DFT results

Zr-Mn-Ru compound Zr5Mn4Ru (P4/mmm), on the lattice of Nb5Mn4Ru by PBEsol → largest atomic spin magnetic moment 0.589 μB